Calculated properties

With r²SCAN+rVV10, we obtain for a wurtzite Al0.67Sc0.33N(0001) film sandwiched between two Mo(110) electrodes under short-circuit boundary conditions (8 cation planes thick, ordered alloy with zigzag chains of the rarer cation, bcc Mo strained to fit the film, abrupt single-domain model, with 1 N removed and 1 O added for each outermost cation at its top interface, at the bottom electrode) (remark: this method missed its lab check; includes any change in the interface's bonding) a change in the electron barrier on polarization switching (pointing away from the electrode minus toward it) of -0.60 eV and an effective screening length of -0.024 Å. Calculations on Ar bound to the N vacancy in zirconium mononitride (ZrN) [Fm-3m] (Ar next to 6 Zr and 12 N, including the vacancy's formation, Ar taken from Ar gas, removed N referred to the pure element) with r²SCAN+rVV10 on rescaled r²SCAN geometries (remark: not checked against measurements) yield a solution energy (without zero-point energy) of 11.67 eV and a solution energy (with zero-point energy from r2SCAN) of 11.71 eV. Calculations on an AbA–BcB–CaC–BcB–AbA-stacked 5-layer MoSe2 slab (sites lettered from the bottom, anions in capitals) with optB86b-vdW (remark: not checked against measurements) yield a mean electrostatic potential at layer 2's atoms minus layer 1's (from the bottom) of -42.0 mV, a mean electrostatic potential at layer 3's atoms minus layer 2's (from the bottom) of -49.7 mV, a mean electrostatic potential at layer 4's atoms minus layer 3's (from the bottom) of 49.7 mV and a mean electrostatic potential at layer 5's atoms minus layer 4's (from the bottom) of 42.0 mV. Calculations on a free-standing (001) film of 6 cation layers cut from polar orthorhombic (Pca21) ZrO2 (polar axis c, 1×2 cell, with 2 × (OH⁻ added on the positive face and H⁺ added on the negative face), doped with 1 La for Zr and 1 interstitial H per 53 Å² cell, dopants in the outermost cation layer at the polarization's positive face) with one-shot HSE06 on r²SCAN+rVV10 orbitals and geometries (remark: the same calculation in r2SCAN+rVV10 missed its lab check; includes a rearrangement of a face with the dopants in the middle) yield a segregation energy from the film's middle (negative if favorable) of -1.599 eV per La. With r²SCAN+rVV10, we obtain for the reaction Sn-O + H2 → Sn-H + H-O of one molecule with one Sn-O bond in amorphous-phase ZnSnO3 (lowest found in a search over such bonds) (remark: barely checked against measurements; a learned potential made the glass; probably about 0.2 eV too low, to judge by coupled cluster on molecules; the search is unsure in glasses with a metal; reducing the cations instead may be far more favourable; the molecule may have easier ways to react; the attacked bond doesn't fully break; the energy may include a settling of the glass; a higher saddle may lie on the way) a transition-state energy (relative to the free gas and the empty glass) of 1.11 eV. With harmonic transition-state theory on RPBE//rev-vdW-DF2, we obtain for the reaction Co(CO)3(NO)* → Co(CO)2(NO)* + CO* on Si-terminated CoSi2(111) precovered with 3.6 CO per nm² (1.12 nm² cell) (remark: any barrier to entering the layer is left out; may be too fast, as any rise to the separated fragments isn't counted) a log10 of the reaction probability per collision from the gas (300 °C, if the layer doesn't block it) of -18.3. With GGA-PBEsol, we obtain for a single Ni adatom on Si(100)-(2×1), with one OH and one H on each dimer, and every OH on the same side of the row (remark: the same calculation in r2SCAN+rVV10 missed its lab check on metal adatoms; it lies within the top layers, so is no ordinary adatom) an adsorption energy from the free atom (negative if bound) of -5.163 eV. Calculations on a substitutional fluorine impurity at the oxygen site neighboring the hydrogen interstitial in zircon (ZrSiO4) (charge -1, spin 1/2, about C1 symmetry, nucleus: Si with 1 H at 1.46 Å, 3 O at 1.65 to 1.68 Å and 1 F at 1.96 Å, 3.63 Å from the atom with the most spin) with DD-PBE0 on HSE06 geometries yield a net spin on the atom (in its Voronoi cell) of 0.010 electrons. Calculations on a substitutional aluminum impurity at the silicon site neighboring the hydrogen interstitial in α-quartz silicon dioxide (net spin 0 μB at charge 0 and 1 μB at charge -1) with HSE (remark: one charge is never the lowest (negative U); other motions may carry the capture; one vibration describes it poorly; from an extrapolated curve; such barriers missed their lab check, and real ones can be far lower) yield a Marcus capture barrier (hole capture at charge -1) of 0.42 eV. With BEEF-vdW on rev-vdW-DF2 geometries, we obtain for an ordered monolayer of the sulfonic acid C12H26O3S (R-SO3H → RSO3* + H*, R = dodecyl, H* on a surface anion) on uncoated beta-Ga2O3(010) (4.37 molecules per nm², 3 per cell) (remark: this kind of calculation missed its lab check; such changes were mostly too negative) a change in work function on coating (the step in the vacuum level, with no band bending) of -1.17 eV. With r²SCAN+rVV10, we obtain for Ruddlesden-Popper-type Sr4Zr3O10 ((001) film at -2% biaxial strain, space group P21/c) (remark: not checked against measurements; the Ruddlesden-Popper cell can't hold tilts that may lower it) a strain energy relative to the stress-free cell of 140.3 meV per formula unit and a mean in-plane stress (positive if tensile) of -4.4 GPa. With r²SCAN, we obtain for an In atom (bonded to 5 O at 2.07 to 2.22 Å) in amorphous In-Ga-Zn oxide (In:Ga:Zn = 2:1:1) (defect-free, quenched sample 8) (remark: such values missed their lab check, which had only other elements; a learned potential made the glass) a quadrupole coupling C_Q of ¹¹⁵In of 169 MHz and a field-gradient asymmetry η of 0.63. Calculations on thermal ALD of TiSi on Si-terminated TiSi(210) (axes b < c < a) from TiCpCl3, then SiCl4, then H2 (doses: 10 Pa for 2 s then 100 Pa for 10 s then 100 Pa for 10 s, with 5 s purges) with a mean-field microkinetic model on RPBE//rev-vdW-DF2 (worse than guessing on published processes) (remark: this model missed its lab check; the model has no sink for the precursor's carbon, so any that stays limits growth; some by-products' volatility is assumed; no growth of TiSi; that may be false, as this functional puts deposition too far uphill) yield a net Si growth per cycle (100 °C) of 0.00 atoms/nm², a net Ti growth per cycle (100 °C) of 0.00 atoms/nm², a net Si growth per cycle (400 °C) of 0.0066 atoms/nm² and a net Ti growth per cycle (400 °C) of 0.020 atoms/nm². With ωB97M-V/SMD//B3LYP-D4, we obtain for the aqueous cleavage of the Si-N bond of Si(NHSiH3)2(NH2)-NH2 (a cluster model of silicon nitride) by HF with H3PO4 (3 further explicit waters, etchant at 1 mol/L, its parts already together, associative path) (remark: this method missed its lab check; ωB97M-V's Si-N barriers are far below those from measured etch rates) a gas-phase electronic part of the Gibbs energy barrier at 25 °C of -17.1 kJ/mol, a continuum solvation part of the Gibbs energy barrier at 25 °C of 74.9 kJ/mol, a zero-point part of the Gibbs energy barrier at 25 °C of -15.5 kJ/mol, a thermal enthalpy part of the Gibbs energy barrier at 25 °C of 4.7 kJ/mol and an entropic (-TΔS) part of the Gibbs energy barrier at 25 °C of -9.6 kJ/mol. With r²SCAN+rVV10, we obtain for an orthorhombic (Pca2_1) Hf0.5Zr0.5O2(001) ferroelectric capacitor with Ti-terminated TiN(111) electrodes at zero bias (8 cation planes thick, ordered alloy, rock-salt TiN strained to fit the film, abrupt single-domain model, polarization counted from cubic fluorite, polarized from bottom to top, with one added O atom between cation planes 3 and 4 from the bottom, one per 79 Å², neutral cell) (remark: not checked against measurements; the film became distorted at an interface) a distance from the added O to the nearest Zr (after relaxation) of 2.09 Å, a distance from the added O to the nearest O (after relaxation) of 2.33 Å and a distance from the added O to the nearest Hf (after relaxation) of 2.08 Å. Calculations on the reaction HfCpCl2* → HfCpCl* + Cl* on Hf/N-terminated HfN(100) with RPBE//rev-vdW-DF2 yield an activation barrier from the adsorbed reactant of 0.53 eV. Calculations on sphalerite-type AlN with Ca and Ge occupying 4.17% and 4.17% of the cation sublattice, respectively (stress-free, one quasi-random Al44Ca2Ge2N48 cell) with r²SCAN (remark: not checked against measurements) yield an energy relative to the wurtzite phase of 62.6 meV per formula unit. With rev-vdW-DF2, we obtain for H2* splitting into 2 H* on Ir(211) precovered with 2.2 hfac per nm² (1.82 nm² cell, hfac: hexafluoroacetylacetonate) (remark: this method missed its lab check on clean surfaces' barriers; any barrier to entering the layer is left out; the saddle is mainly another motion than the bond's breaking) an energy of the transition state relative to the gas-phase reactant of -0.24 eV. With ωB97M-V//ωB97X-D3(BJ), we obtain for the reactant complex of the gas-phase protolysis VCl4 + (CH3)3CNH2 → V((CH3)3CNH)Cl3 + HCl (doublet) (remark: not checked against measurements) an enthalpy at 298 K relative to the separated reactants of -69.5 kJ/mol. Calculations on a 6-atom Bi cluster on W(110), with half a layer of O in threefold hollows (2×1) (unreacted with the surface) with r²SCAN+rVV10 (remark: this method missed its lab check; the flat form isn't level) yield an energy of the heaped or upright form less the flat-lying form of 0.14 eV. With HISS, we obtain for oxygen vacancy (V_O) in amorphous indium lanthanum oxide with In:La = 5:1 (remark: a learned potential made the glass; not checked against measurements) a standard deviation over sites of the lowest single-hop barrier (charge +2, the vacancy moves) of 0.32 eV. Calculations on the transfer of one oxygen atom from HCOOH* to the surface, leaving CHOH*, on Mo(321) initially covered with 2.4 Cp rings/nm² (1.67 nm² cell) with harmonic transition-state theory on r²SCAN+rVV10//rev-vdW-DF2 (remark: the same calculation in rev-vdW-DF2 missed its lab check on clean surfaces' barriers; the layer has a lower arrangement that the search missed) yield a log10 of the forward rate constant in s⁻¹ (200 °C) of 9.9, a log10 of the forward rate constant in s⁻¹ (300 °C) of 10.4, a log10 of the forward rate constant in s⁻¹ (400 °C) of 10.8 and a log10 of the backward rate constant in s⁻¹ (300 °C, per site at unit coverages) of -0.8. With PBEsol on rescaled r²SCAN geometries, we obtain for the phosphorus interstitial in dititanium nitride (Ti2N) [P42/mnm] (P takes a site of N and pushes that atom out, under 1 bar each of PH3 and H2, if no compound forms) (remark: not checked against measurements; the lowest interstitial has a host atom off its site, which may take a high barrier to reach; in the undisturbed crystal it would dissolve less, bind to vacancies more strongly and perhaps move faster; beyond the dilute limit, so only a formal value) a log10 of the solubility in P atoms per host atom (800 °C) of -1.6. With CCSD(T)//ωB97X-D3(BJ), we obtain for gaseous Y(OH)(OEt)2 (name: diethoxo(hydroxo)yttrium) (remark: not checked against measurements) a vertical ionization energy of 9.55 eV, an adiabatic ionization energy of 8.78 eV, a vertical electron affinity of 0.22 eV, an adiabatic electron affinity of 0.47 eV and an anion vertical detachment energy of 0.68 eV. Calculations on a Si dangling-bond site (neighbours: two O, one Ge) near the SiO2-on-Ge(001) interface (1.1 Å into the amorphous SiO2 from interface 2, total charge 0, reaction: Si• + H2 → Si-H + H) with r²SCAN + transition-state theory with a kT/h prefactor (remark: one path at one site in one model; the bonds that change differ from those named; the released atom ends up bonded, not free; an end point may not be fully relaxed; the same calculation in HSE06 missed its lab check) yield a log10 of the zero-point-corrected reverse rate per second (at 125 °C) of -2.0 and a log10 of the zero-point-corrected reverse rate per second (at 400 °C) of 4.3. Calculations on the reaction AlH2(Me-amd)* → AlH(Me-amd)* + H* on Al-terminated Ni2Al3(10-11) (Me-amd: N,N'-dimethylacetamidinate) with optB88-vdW//rev-vdW-DF2 (remark: the same calculation in rev-vdW-DF2 missed its lab check) yield an activation barrier from the adsorbed reactant of 0.73 eV and an energy of the transition state relative to the gas-phase reactant of -2.28 eV. Calculations on a Zn atom (bonded to 4 O; 2.47 Å from the defect) at interstitial H (charge -1; as a hydroxyl; nearest metals Zn at 2.2 Å, Zn at 2.4 Å, Zn at 2.5 Å, In at 3.0 Å and In at 3.1 Å) in amorphous oxide with a metal composition of In:Ga:Zn = 3:2:1 with r²SCAN (remark: not checked against measurements; a learned potential made the glass; the structure isn't a minimum in HSE06; it may ionize in a larger cell; metals trap two of the electrons, and in HSE06 such forms are almost never as stable as charge +1; without the cell's charged background, about 0.2 eV higher per unit of positive charge; with the core hole its sign may differ) yield an initial-state Zn 1s binding-energy shift (relative to its element's mean in the defect-free film) of -0.04 eV and an initial-state Zn 1s binding-energy shift (relative to the same atom without the defect) of 0.10 eV. Calculations on H3PO4-induced splitting of Si(OH)3-OSiH3 (SiO2 model cluster) at its Si–O bond under aqueous conditions (2 further explicit waters, etchant at 1 mol/L, associative path) with ωB97M-V/C-PCM//B3LYP-D4 (remark: this method missed its lab check; the change with temperature is unreliable) yield a log10 of the Eyring rate per bond in s⁻¹ (80 °C, 1 mol/L of etchant) of 0.7 and a log10 of the Eyring rate per bond in s⁻¹ (160 °C, 1 mol/L of etchant) of 1.0. With optB88-vdW//rev-vdW-DF2, we obtain for Al(CH3)2 adsorbed on the CH3O-precovered Al-terminated Al3Ta(110) surface (8.6 CH3O/nm²) (1.4 nm² cell) (remark: the same calculation in rev-vdW-DF2 missed its lab check on clean surfaces; the surface itself rearranges; the layer rearranges into a higher form than its reference, and a lower one may exist; an adsorbed state may be short-lived; the layer has a lower arrangement that the search missed) a formation energy (against Al(s), CH4(g) and H2(g)) of 0.42 eV. Calculations on O_i defect in amorphous In-Zn oxide, cation ratio In:Zn = 5:1 (at a site where it rests at charge 0 as a peroxide ion, with O bonded to Zn at 2.02 Å, Zn at 2.04 Å, In at 2.26 Å, and O bonded to In at 2.14 Å, In at 2.15 Å) with DD-PBE0 (remark: a learned potential made the glass; not checked against measurements, and a related check on crystals missed; a single hole may be bound too weakly; one site in one model; includes a lasting rearrangement of the glass) yield an effective correlation energy U of 0.45 eV. With HSE06 on r²SCAN geometries, we obtain for an O atom (bonded to 1 Ga and 3 Zn; 3.22 Å from the defect) at an O vacancy (charge +2; the missing O was bonded to 1 Ga and 3 Zn; nearest metals Zn at 1.7 Å, Ga at 2.3 Å, Ga at 2.6 Å, Zn at 2.8 Å and Zn at 2.8 Å) in amorphous oxide with a metal composition of In:Ga:Zn = 1:3:6 (remark: such values missed their lab check; a learned potential made the glass; includes a lasting rearrangement of the glass; the sign means little, as η is near 1) a quadrupole coupling C_Q of ¹⁷O of 3.99 MHz. With r²SCAN, we obtain for a Ga atom (bonded to 5 O at 1.87 to 1.97 Å) in a-GaZnO (Ga:Zn = 5:1) (defect-free, quenched sample 3) (remark: such values missed their lab check; a learned potential made the glass; the sign means little, as η is near 1) a quadrupole coupling C_Q of ⁷¹Ga of 8.4 MHz and a field-gradient asymmetry η of 0.98.